DFT results

L12 FePd3 [Pm-3m], -1.6% uniaxial strain parallel to [110] | GGA-PBEsol | net magnetic moment μ 1.08 μB per atom [experimental value: unstrained FePd3 (Cu3Au type (L1_2), Pm-3m): saturation moment per atom 0.975 μB]
orthorhombic Mo1 O5 W1 [Pmma] | rVV10 | calculated band gap 0.00 eV
InHSe [P-1] | PBEsol+D3 | calculated band gap 1.30 eV
tetragonal In1 N5 Sc4 [I4/m] | r²SCAN | reciprocal of the direction-averaged inverse hole effective mass 0.452 m_e | isotropic shear modulus μ (Hill approximation) 145.3 GPa | VRH-averaged elastic modulus E 352.9 GPa | second-order elastic constant C11 381.4 GPa | second-order elastic constant C12 111.7 GPa
tetragonal In1 Pd6 Te1 [P4/mmm] | HSE | incompressibility 152 GPa
tetragonal Al5 Co2 Ta1 [I4/mmm], under 3 GPa pressure | r²SCAN+rVV10 | mean atomic volume 13.2 Å³ per atom
orthorhombic Ge4 Hf2 Ni4 Ti1 [Immm], -0.8% uniaxial strain parallel to [010] | GGA-PBEsol | mean atomic volume 14.1 Å³ per atom
monoclinic Gd1 Rb1 S1 Se1 [P2/m], with the lattice vectors of CsGdSeS | GGA-PBEsol | elastic Debye temperature θD 217.2 K